- AlBN2, (11-20)-cut slab, thickness of about 7 Å, with substitution of the outermost N by As: HSE06@PBE valence band maximum below the vacuum level 5.92 eV